Computed values

With r2SCAN+D3(BJ)-ATM, we obtain for a SrRh2O6(11-20) slab (P-31m) (5.2 Å thin film) an electron affinity χ of 4.94 eV.
Calculations on a nanosheet of Sb2STe2 (R-3m) (1-layer slab) with r2SCAN+D3(BJ) yield an electron affinity χ of 4.13 eV.
With DFT-LDA, we obtain for a (100) film of AgZnVO4 (about 8 Å thick, with Se for the outermost O) an electron affinity χ of 4.41 eV.
With DFT-LDA, we obtain for a sheet of SnGeSb4Te8 (C2/m) (1 layer) an electron affinity χ of 4.21 eV.